crystal & symmetry & system & functional & remark & calculated energy gap between occupied and unoccupied states [eV] \\
\hline
In2Al4As3Sb3 & P3m1 & Sn substituting for Sb (site 3 of 3), 1 in 12 & DFT-LDA & doubtful: the moment doesn't fit the electron count, so bands are partly filled on this k-mesh & 0.000 \\
Te & P3121 & Ca substituting for Te, 3.7% Ca & GGA-PBEsol & doubtful: the k-mesh, or the interpolation on it, may be too coarse & 0.000 \\